Calculated properties

## m-ZrO2 (-111) slab in vacuum (P21/c, 5 cation layers), both in-plane lattice parameters strained by -3%, bare faces
r²SCAN+rVV10 results
remark: not checked against measurements
mean bond length in cation layer 1 (counted from the surface, mean of both faces): 2.101 Å
mean bond length in cation layer 2 (counted from the surface, mean of both faces): 2.121 Å
mean bond length in cation layer 3 (counted from the surface, mean of both faces): 2.120 Å

## supported In_3 cluster on a graphene sheet, non-reacted adsorption configuration
rev-vdW-DF2 results
remark: the same calculation in r2SCAN+rVV10 missed its lab check
energy of the heaped or upright form less the flat-lying form: 0.16 eV

## amorphous Si2N2O with 1.7 NH2, 3.4 OH and 3.4 NH per nm², etch step (*NH)2(*O)SiF + HF(g) + H2O(g) → (*NH)2SiF2 + *OH + H2O(g) (HF breaking the Si-O back bond, with H2O as the proton's relay), at the Si that starts bonded to F at 1.59, O at 1.64, N at 1.69 and N at 1.71 Å, whose 1.64 Å bond breaks, 1.18 nm² cell
r²SCAN+rVV10 results
remark: its edge-sharing tetrahedra may be unusually reactive; one patch of a glass that a learned potential made; one site of one small amorphous model; the surface is metastable, as it has a lower form
length of the new Si-F bond in the product: 1.59 Å
length of the new O-H bond in the product: 0.98 Å

## an antiparallel bilayer of boron phosphide on MoS2 in AbA Cb stacking, sites lettered from the bottom, anions in capitals, strained to a common lattice
RPA@PBEsol on r²SCAN+rVV10 geometries results
remark: not checked against measurements; sensitive to the layer spacing, which this method didn't relax
energy relative to AbA Ba stacking: -25.04 meV per unit cell

## a-HfO2 slab with 6.7 surface OH per nm², reaction O-[C4H12NSi]* + HfCp2Me2 → O-Hf(C5H5)2Me* + [C4H12NSi]Me (HfCp2Me2 = bis(cyclopentadienyl)dimethylhafnium) at a full inhibitor layer of bis(dimethylamino)dimethylsilane (bound by SiMe2(NMe2)2 + H* → SiC4H12N* + C2H7N; 1.7 per nm²), 1.19 nm² periodic slab model
rev-vdW-DF2//r²SCAN+rVV10 results
remark: not checked against measurements; one patch of a glass that a learned potential made
reaction energy (from the separated reactants to the adsorbed products): -0.69 eV
reaction energy (from the separated reactants to the separated products): 0.27 eV

## amorphous SiO2 with an areal OH density of 4.1 groups/nm², reaction O-SiH(NMe2)2* → O-SiH(NMeCH2)* + HNMe2 (hydrogen transfer between ligands; following O-H* + SiH(NMe2)3 → O-SiH(NMe2)2* + HNMe2; the grafted Si is bonded to one O of the surface), 1.45 nm² simulation cell
ωB97M-V//r²SCAN+rVV10 with a CCSD(T) cluster correction results
remark: not checked against measurements; one patch of a glass that a learned potential made
activation barrier: 2.71 eV

## Cu at the Ir/TiN coincidence phase boundary with (111) planes facing each other and N-terminated TiN, preferred site, area per solute 1.02 nm², surface cell ratio 16:13, relative rotation 13.9°, residual TiN strain 0.8% / 0.8%
r2SCAN results
remark: an idealized interface, with no sites tried inside the TiN
shortest Cu-N distance from the solute: 2.38 Å
shortest Cu-Ir distance from the solute: 2.51 Å
shortest Cu-Ti distance from the solute: 2.96 Å
Bader charge of the Cu solute: 0.48 e
Voronoi volume of the Cu solute: 14.1 Å³

## A15 Nb3Sb, cell and coordinates from the r²SCAN meta-GGA
HSE06 results
product ρλ of resistivity and mean free path (constant mean free path): 33.2 ×10⁻¹⁶ Ω m²

## aqueous [Hf(CH3O3S)(OH)3(H2O)2], distorted octahedral, singlet, ligand bound by 1 sulfuryl O; ligand, in any protonation state: methanesulfonate
B3LYP-D4/C-PCM with no outer waters results
O-H bond length of the most positive H: 0.971 Å
zero-point energy: 359.8 kJ/mol
coordination number of Hf: 6

## bare Mo(110), reaction MoO2(acac)2 → C10H13MoO6* + H* (by C-H scission; MoO2(acac)2 = bis(acetylacetonato)dioxomolybdenum) at a full inhibitor layer of butanethiol (bound by BuSH → C4H9S* + ½ H2; 5.9 per nm²), less one molecule per cell,, 1.54 nm² cell, gas at 10 Pa
transition-state theory on r²SCAN+rVV10 results
remark: not checked against measurements; a product has no bond to the surface, and might desorb; an unconfirmed saddle; assumes that the H is carried off; with estimated vibrations
log10 of the net rate per site in s⁻¹, ignoring competing reactions (150 °C): -11.5
log10 of the net rate per site in s⁻¹, ignoring competing reactions (250 °C): -10.3
log10 of the net rate per site in s⁻¹, ignoring competing reactions (350 °C): -9.5

## rock-salt GaN doped with 41.7 at.% Er (cation basis), no applied stress, one SQS realization with cell contents Ga28Er20N48
HSE06 on r²SCAN+rVV10 geometries results
remark: not checked against measurements; 4f levels left out
highest filled level relative to the wurtzite phase's (aligned at the anions): 0.59 eV
lowest empty level relative to the wurtzite phase's (aligned at the anions): 0.15 eV

## a-Si3N4 with 4.3 NH2/nm² and 4.3 NH/nm², reaction N-H* + RuCp2 → N-Ru(C5H5)* + CpH (RuCp2 = bis(cyclopentadienyl)ruthenium) at a full inhibitor layer of butanal (bound by butanal → C4H8O*; 0.9 per nm²), 1.16 nm² periodic slab model
r²SCAN+rVV10 results
remark: one patch of a glass that a learned potential made; the slab has a lower form
Bader charge of the reacting N atom at the transition state: -1.64 e
Bader charge of the reacting H atom at the transition state: 0.29 e
Bader charge of the reacting Ru atom at the transition state: 0.80 e
Bader charge of the reacting C atom at the transition state: -0.15 e

## surface reaction Al(CH3CH(CH2)CH3)3Cl(ads) + Ir(CO)3(ads) → Al(CH3CH(CH2)CH3)2Cl(ads) + Ir(CH3CH(CH2)CH3)(CO)3(ads) on IrAl(110) with Al/Ir termination
r²SCAN+rVV10//rev-vdW-DF2 results
remark: the same calculation in rev-vdW-DF2 missed its lab check; a bond is so stretched that an adsorbate may be little more than its pieces; the barrier may be far too high, as the path may not begin at the reactant's lowest pose; the path may not begin at the reactant's pose
activation barrier from the separately adsorbed reactants: 1.58 eV

## low-density non-crystalline InGaZnO4 (mass density 4.75 g/cm³), Ga atom (bonded to 4 O at 1.81 to 1.86 Å), quenched structure 3, no defects
r²SCAN with semicore states results
remark: such values missed their lab check; a learned potential made the glass
quadrupole coupling C_Q of ⁷¹Ga: 12.4 MHz

## one Mo atom on free-standing pristine monolayer 1H-WSe2, at 2% biaxial tension
r²SCAN+rVV10 results
remark: this method missed its lab check; the top is a crossing of two electronic states
energy relative to the free atom (at the transition state for passing through): 0.04 eV
energy relative to bulk Mo (at the transition state for passing through): 6.03 eV

## reaction SiOCH(CH3)2* → CH3CH(CH3)O* + Si* on Si-terminated C54-TiSi2(111)
r²SCAN+rVV10//rev-vdW-DF2 results
remark: not checked against measurements; the surface itself rearranges
reaction energy (each species adsorbed separately): -0.08 eV

## amorphous In-Ga-Zn oxide (In:Ga:Zn = 3:1:2), O atom (bonded to 2 In and 2 Zn; 2.90 Å from the defect) at interstitial H (charge -1; as a hydroxyl; nearest metals Zn at 2.3 Å, Zn at 2.5 Å, In at 2.6 Å, In at 2.6 Å and In at 2.9 Å)
r2SCAN results
remark: such values missed their lab check; a learned potential made the glass; it may ionize in a larger cell; metals trap two of the electrons, and in HSE06 such forms are almost never as stable as charge +1
quadrupole coupling C_Q of ¹⁷O: -2.06 MHz
field-gradient asymmetry η: 0.06

## Ar–Cu pair (neutral atoms, isolated), lowest-lying state found, measured from the free-atom dissociation limit
scalar-relativistic MP2 results
remark: not checked against measurements
interaction energy (1.8 Å apart): 1.816 eV
interaction energy (2 Å apart): 0.839 eV
interaction energy (2.2 Å apart): 0.459 eV
interaction energy (2.4 Å apart): 0.278 eV
interaction energy (2.6 Å apart): 0.171 eV
interaction energy (2.8 Å apart): 0.098 eV

## one Ti atom on free-standing monolayer 1H-MoS2 with two neighbouring S vacancies in the upper face
r²SCAN+rVV10 results
remark: not checked against measurements
barrier to pass through the sheet from its deepest site: 3.32 eV

## the aqueous reaction Si(OH)2(CH3)(OSi(OH)3) + H2O → Si(OH)3(CH3) + Si(OH)4, undissociated molecules at 1 mol/L in pure water, no explicit solvent
ωB97M-V/SMD//B3LYP-D4 results
remark: checked against only a few measurements
Gibbs energy of reaction at 25 °C: 4.4 kJ/mol
electronic energy of reaction: 22.9 kJ/mol

## Cu self-adatom on fcc Cu(331), unreconstructed surface
RPBE results
remark: the same calculation in r2SCAN missed its lab check
migration barrier (along [-110]): 0.30 eV
activation energy of diffusion, formation plus migration (along [-110]): 0.58 eV
migration barrier (across [-110]): 0.66 eV
activation energy of diffusion, formation plus migration (across [-110]): 0.95 eV

## GaP(001) 2×2 surface under H coverage, reaction AsH3(g) + H* → AsH2* + H2(g) (exchange with a surface group; the molecule's H atom bonds to the surface group's H atom, and the rest of the molecule stays on the surface) at a surface P atom, 1 H/dimer, cell area 1.18 nm²
r²SCAN+rVV10 results
remark: not checked against measurements
adsorption energy before reaction (negative if bound): -0.27 eV
reaction energy (from the separated reactants to the separated products): 0.43 eV
reaction energy (from the separated reactants to the adsorbed products, before desorption): 0.38 eV
desorption energy of the gaseous product: 0.04 eV

## gas-phase reaction Fe(CO)4(thf) → Fe(CO)4 + THF, thf: tetrahydrofuran
PBE0-D3(BJ) results
Fe-O distance to the leaving ligand in the reactant: 2.063 Å
total Wiberg-Mayer bond order to the leaving ligand: 0.22
relaxed force constant of the bond that breaks: 115 N/m
Bader charge on the leaving ligand in the reactant: 0.09 e
electronic dissociation energy to unrelaxed fragments: 143 kJ/mol

## Pd2LuSi2 (No. 139), J ⟂ [1-11] within the (110) surface plane, single crystal, Fuchs-Sondheimer-type diffuse surfaces with p = 0
r²SCAN + a Boltzmann size-effect model results
remark: not checked against measurements; its bulk resistivity comes from a calculation that missed its lab check
square-wire resistivity at 295 K (5 nm wide): 45.3 μΩ cm
square-wire resistivity at 295 K (10 nm wide): 31.9 μΩ cm
square-wire resistivity at 295 K (20 nm wide): 25.2 μΩ cm